Computed values

| Compound | System | Method | Average Ru–N bond length between deposited atoms and the substrate [angstrom] |
|---|---|---|---|
| hcp Ru(11-20) with 7.5 N atoms per nm², deposited at random and annealed | mean of 2 samples, 80 Å² surface cell | r2SCAN meta-GGA | 2.00 |